Simulation summary

At the DFT-r2SCAN level, a (110)-oriented surface of CuAsO4 (I41md) (thickness t = 9.0 Å) shows an ionization energy of 7.81 eV.
At the HISS level, a (001)-oriented surface of CsBH4 (F-43m) (thickness t = 10.8 Å) shows an ionization energy of 7.84 eV.
At the DFT-HSE06 level, a (10-10)-oriented surface of Tl2MnGeCl6 (R-3) (thickness t = 8.3 Å) (remark: not the ground state) shows an ionization energy of 6.81 eV.
According to DFT-r2SCAN, a (010)-oriented surface of Ge3Se2Te (P21/m) (thickness t = 10.1 Å) has an ionization energy of 4.79 eV.
At the DFT-HSE06 level, a (110)-oriented surface of RbPS3 (Immm) (thickness t = 16.1 Å) shows an ionization energy of 5.88 eV.
According to DFT-HSE06, a (100)-oriented surface of indium gallium aluminum nitride (In2Ga2AlN5) (C2) (thickness t = 7.4 Å) has an ionization energy of 4.59 eV.
At the PBEsol+D3(BJ) level, a (010)-oriented surface of In2GaP2As (Cm) (thickness t = 10.2 Å) shows an ionization energy of 5.09 eV.
According to DFT-HSE06, a (11-20)-oriented surface of uranium copper phosphide (UCu2P2) (P-3m1) (thickness t = 3.8 Å) has an ionization energy of 3.93 eV.
According to DFT (LDA), the (100) surface of InGa3Al2As6 (C2) (18.2 Å film) has an ionization energy of 5.25 eV.
At the DFT-PBEsol level, a (110)-oriented surface of Ni2P2O7 (C2/m) (thickness t = 14.9 Å) (remark: not the ground state) shows an ionization energy of 6.41 eV.
According to DFT-r2SCAN, a (11-20)-oriented surface of sodium magnesium copper fluoride (NaMgCuF6) (P312) (thickness t = 7.7 Å) (remark: doubtful: the run may have ended in a false, metastable or unconverged electronic or spin state) has an ionization energy of 8.69 eV.
At the HISS level, an isolated sheet of lead manganese bromide (PbMnBr4) (P2/m) (3 monolayers) shows an ionization energy of 7.56 eV.
According to DFT-HSE06, a (11-20)-oriented surface of tantalum titanium oxide (TaTi2O6) (P-31m) (thickness t = 9.9 Å) has an ionization energy of 5.00 eV.
At the DFT-HSE06 level, a (100)-oriented surface of ZrNbNO3 (P21) (thickness t = 14.9 Å) shows an ionization energy of 7.78 eV.
According to HSE12s, the (0001) surface of CaZrO3 (R-3) (10.1 Å film) has an ionization energy of 5.35 eV.
According to rVV10, an isolated sheet of DySBr (Pmmn) (1 layer thick) has an ionization energy of 6.48 eV.
At the DFT (LDA) level, an isolated sheet of SiTe (Cmc21) (1 layer thick) shows an ionization energy of 4.63 eV.
At the DFT-r2SCAN level, S(O) (1-fold site) in a sheet of zirconium tungsten oxide (ZrW2O8) (substitution level 1/24) (remark: doubtful) shows an ionization energy of 8.18 eV.
According to r2SCAN+D3(BJ), an isolated sheet of Sr2ZnO2I2 (I4/mmm) (3 monolayers) has an ionization energy of 5.43 eV.
At the DFT-PBEsol level, a (100) surface slab of Sc5SbSe5 (thickness: approx. 12 Å, indexing: ordered cell, substitution: Bi for outermost Sc) shows an ionization energy of 4.06 eV.
According to HISS, a (10-10)-oriented surface of rubidium potassium sodium antimonide (RbKNaSb) (P-3m1) (thickness t = 9.7 Å) has an ionization energy of 2.54 eV.
At the DFT (LDA) level, an isolated sheet of ScOI shows an ionization energy of 5.97 eV.
According to SCAN+rVV10, a (110)-oriented surface of Mg3BN3 (P4/mmm) (thickness t = 6.5 Å) has an ionization energy of 4.06 eV.
According to rMS-RPBEl, a (010)-oriented surface of In3AsS3 (Cm) (thickness t = 6.1 Å) has an ionization energy of 5.53 eV.
According to HSEsol, an isolated sheet of InAsS3 has an ionization energy of 6.25 eV.
According to DFT-HSE06, a (100)-oriented surface of Rb2CdCl2Br2 (I4/mmm) (thickness t = 10.4 Å) has an ionization energy of 6.78 eV.
According to PBEsol+D3, a (100)-oriented surface of ordered Mg0.5Zn0.5O (Pna21) (thickness t = 8.5 Å) has an ionization energy of 5.52 eV.
According to TM, a (010)-oriented surface of cadmium mercury sulfide (Cd2HgS3) (Cmc21) (thickness t = 3.6 Å) has an ionization energy of 5.62 eV.
According to DFT-r2SCAN, the (100) surface of Ag2Al2SSe3 (C2) (16.3 Å film) has an ionization energy of 6.50 eV.
At the DFT-PBEsol level, a (001)-oriented surface of Tl2CO3 (C2/m) (thickness t = 12.8 Å) shows an ionization energy of 5.57 eV.
At the HISS level, a (11-20)-oriented surface of cadmium zinc sulfide (CdZn2S3) (R3m) (thickness t = 7.8 Å) shows an ionization energy of 7.16 eV.
At the HSE06@PBE level, a sheet of SnGeSb4Te8 (C2/m) (1 layer) shows an ionization energy of 4.82 eV.